Calculated properties

Crystal	Space group	System	Functional	Remark	Result
1T-vanadium(IV) sulfide	-	Sn(V), on 1 of 9 sublattice sites	PBEsol+DMFT	-	largest long-lived d-shell local moment in the paramagnetic state 0.506 μ_B; max. instantaneous d moment 1.911 μ_B
orthorhombic SrScAgTe2Se	Cmc21, #36	-	PET-OMat-S+D3(BJ) (machine-learned potential)	-	average volume per atom 26.6 Å3/atom
(11-20)-oriented trigonal GaBP2 surface	P3m1, #156	5.2 Å thick layer	DFT-r2SCAN	-	E_surf 0.73 J m⁻²
hexagonal LaCmCl6	P-6, #174	-	DD-r²SCANH	-	calculated electronic band gap 6.55 eV
Bi4Ta2O11	P-1	Cd substituting for Bi (site 3 of 4), 1 in 8	MS1	doubtful: it includes the strain energy of another functional's geometry	substitutional energy 0.98 eV
cubic BaZn3P3	Pm-3n, #223	neutral P(Zn), simulation box of 28 atoms	DFT-PBEsol	-	near-Fermi-level density of states (DOS, window half-width ≈ 0.4 eV) 0.148 states/eV per atom
Hf2TiCrC4	C2/m	(010) surface, 7.8 Å film	DFT-PBEsol	-	E_surf 3.17 J m⁻²
MnBiO4	Cmmm	-	DFT-PBEsol	-	average volume per atom 12.0 Å3/atom
Ni2Se3	R-3c	(10-11) surface, 5.0 Å film	DFT-HSE06	doubtful: it includes the strain energy of another functional's geometry	E_surf 0.46 J m⁻²
tetragonal Al2TeSe4	I4/m, #87	-	r²SCAN+D3(BJ)	-	average volume per atom 25.6 Å3/atom
rhombohedral Mg2Cd2Se3Te	R3m, #160	neutral Te(Cd) (next to 1 Se and 3 Te), vs. pure elements, 32 atoms/cell	MACE-MPA-0+D3(BJ) (machine-learned potential)	-	formation enthalpy 1.98 eV
rhombohedral Ga2Al2BAs5	R3m, #160	-	WC	-	calculated electronic band gap 0.20 eV
orthorhombic Ti4Cu3Ag3	Amm2, #38	-	HISS	not the ground state; doubtful: the cell and its end members may not have kept one structure	energy of mixing ΔE_mix (reference states: Ti2Cu3 and Ti2Ag3, both in space group I4/mmm) 43.91 meV/atom
hexagonal TaMo2CN2	P-6m2, #187	-	DFT-PBEsol	-	lowest Γ-point phonon frequency excluding acoustic modes (imaginary reported as negative) 141.2 cm-1
MoNi4	I4/m	(101) surface, 11.9 Å film	WC	doubtful: it includes the strain energy of another functional's geometry	E_surf 3.05 J m⁻²
hexagonal HfZr5N6	P-6m2, #187	neutral V(Hf), vs. pure elements, 48 atoms/cell	DFT-r2SCAN	doubtful	formation enthalpy 4.09 eV